First-principles data

| Compound | Case | Theory | Remark | Post-relaxation number of broken bonds between the remaining slab atoms | Number of new slab bonds among the atoms that stay, after relaxing |
|---|---|---|---|---|---|
| surface-fluorinated monoclinic HfO2(-111) (F areal density 18.3 nm⁻²) | one impact of a neutral 50 eV Ar atom, incident at 75° from the normal, on a line that passes 0.66 Å from F 1.8 Å above the top and 1.29 Å from F 1.0 Å above the top, slab at 0 K | r²SCAN molecular dynamics | not checked against measurements; one trajectory, not a mean | 1 | 3 |